compound, method, ΔE vs. P4322 order [meV atom⁻¹]
zincblende SiGe, Tersoff (force field), 1.483